First-principles data

| Compound | Space group | Functional | Remark | Mixing energy relative to MnFeSi4 and MnOsSi4 in the P4/mmm structure [meV/atom] |
|---|---|---|---|---|
| Mn2FeOsSi8 | I4/mmm | HSE06 hybrid DFT | doubtful: the cell and its end members may not have kept one structure | 16.95 |